## bare TiN(100) versus amorphous SiO2 with 4.1 OH per nm², initial uptake of dimethylbis(methylcyclopentadienyl)hafnium with no inhibitor, precursor at 10 Pa
transition-state theory on optB88-vdW//r2SCAN+rVV10 (no better than guessing on published processes) results
remark: r2SCAN+rVV10 missed its lab check on sticking probabilities; first steps on ideal surfaces, not a film's selectivity; one patch of a glass that a learned potential made; the limits are for a further step that takes 1 s or no time; the slab has a lower form; this approach missed its lab check on selectivity; uptake on TiN(100) may be too high
lower-bound estimate of the decadic logarithm of the uptake-rate ratio of TiN(100) to SiO₂ at 150 °C: -8.7
lower-bound estimate of the decadic logarithm of the uptake-rate ratio of TiN(100) to SiO₂ at 250 °C: -8.1
lower-bound estimate of the decadic logarithm of the uptake-rate ratio of TiN(100) to SiO₂ at 350 °C: -7.3
upper bound on log10(r_TiN(100)/r_SiO₂) at 150 °C: -6.3
upper bound on log10(r_TiN(100)/r_SiO₂) at 250 °C: -6.2
upper bound on log10(r_TiN(100)/r_SiO₂) at 350 °C: -5.7